First-principles data

When a (11-21)-oriented CaCu5-type Co5Y surface is calculated with r2SCAN, the E_surf is 2.03 J/m^2.
We ran r2SCAN on the (100) surface of V5NiRh2 (space group P-4m2) and found that its E_surf is 2.53 J/m^2.
When a (010)-oriented GdHg7LiS8Se8Zn7 surface (space group #8) is calculated with r²SCAN+rVV10 (remark: perhaps lowered by a distortion), the E_surf is 0.56 J/m^2.
We ran r2SCAN on the (118) surface of La2MoO6 (space group I41/acd) and found that its E_surf is 0.67 J/m^2.
When a (001)-oriented CuLa2N3 surface (space group #71) is calculated with r²SCAN+rVV10, the E_surf is 1.18 J/m^2.
When a (320)-oriented beta-NaFeO2-type zinc germanium nitride surface is calculated with r2SCAN (remark: may be polar), the E_surf is 1.99 J/m^2.
When a (10-1)-oriented Ga8La7O24Y surface (space group #6) is calculated with r2SCAN, the E_surf is 1.34 J/m^2.
We ran r2SCAN on the (212) surface of BaCu4O4 (space group P4/nbm) and found that its E_surf is 0.64 J/m^2.